Calculated properties

At the GGA-PBEsol level, Hf2 Hg1 Pt2 Zn1 (C2/m, monoclinic) ((001) biaxial strain, ε∥ = +1.6%, ε⊥ = 0) shows a density of states within about 0.2 eV of the Fermi level of 0.398 states/eV per atom, an energy relative to the unstrained cell of 10.31 meV/atom and a mean in-plane stress, positive in tension of 5.627 GPa.